Simulation summary

We ran GGA-PBEsol on Sr2AuCrO4 [P4/mmm] (remark: not the ground state) and found that its net magnetic moment μ is 0.49 Bohr magnetons per atom. We ran GGA-PBEsol on Na2Mn2AsSb [P4mm] (-1.2% uniaxial strain along [110]) and found that its average transverse strain is 0.295 %. When Sn2GeSiN4 [Pmc21] is calculated with PBE+D3(BJ) (remark: doubtful), the directional harmonic mean hole mass ⟨1/m_h*⟩⁻¹ is 0.450 m₀. We ran r2SCAN+D3(BJ) on Nb4VSe8 [P63/mmc] and found that its electronic density of states near the Fermi level (within about 0.4 eV) is 0.354 states/eV per atom, its electron spin polarization in an energy window around E_F is 16.38 % and its maximum local spin moment is 1.904 Bohr magnetons. When In2AlAs3 [P3m1] is calculated with GGA-PBEsol, the lowest optical phonon frequency at Γ (imaginary shown as negative) is 38.60 cm^-1. Experimentally, ZnS (P63mc) has a band gap of 3.91 eV (2H, 2 K, gap at Gamma). We ran MS2 on 2H-ZnS and found that its calculated band gap is 2.56 eV. When PdPt2NiSi4 [Pm] (at 8 GPa) is calculated with DFT-LDA, the electronic density of states near the Fermi level (within about 0.2 eV) is 0.252 states/eV per atom. We ran r2SCAN meta-GGA on In4GaSb5 [R3m] (remark: doubtful: it includes the strain energy of another functional's geometry) and found that its ΔH_f is -0.23 eV atom⁻¹. When α-quartz SiO2 (-3% biaxial strain in the (0001) plane) is calculated with GGA-PBE, the lattice strain Δd/d_0 of the (0001) planes is 0.622 %. When KRbCu2O3 [R-3m] is calculated with r2SCAN meta-GGA, the ΔH_f is -0.84 eV atom⁻¹. We ran r2SCAN meta-GGA on K5CuSe3 [P-62m] (remark: doubtful) and found that its directional harmonic mean hole mass ⟨1/m_h*⟩⁻¹ is 4.964 m₀. We ran GGA-PBE on MgZnO2 [P3m1] (-0.8% uniaxial strain along [11-20]) and found that its lattice parameter a is 3.301 Å, its cell length c is 5.220 Å, its density is 4.124 g cm⁻³, its nearest-neighbor distance averaged over all atoms is 1.993 Å, its shortest bond length from O to its first coordination sphere is 1.982 Å and its longest O–neighbour distance in the first coordination sphere is 2.008 Å.